DFT results

Compound, Case, Functional, Remark, Host-core-aligned shift of the valence band maximum (VBM) with doping [eV], Bloch character retained by the valence band edge [%], Ru character of the VBM [%], Doping-induced conduction band edge shift (aligned at the host cores) [eV], Bloch spectral weight of the CB edge [%], Ru contribution to the conduction band minimum [%]
2H-stacked MoSe₂ (P63/mmc) in which ruthenium substitutes for 4.17% of the molybdenum atoms (impurity density 6.7×10²⁰ cm⁻³), "bulk, neutral dopants in a periodic supercell, pristine r2SCAN+rVV10 lattice constants, C2v site symmetry, SOC neglected", LAK on r2SCAN+rVV10 geometries, "not checked against measurements; another form is close in energy, and other methods may prefer it", -0.084, 84, 5.3, -0.011, 68, 3.1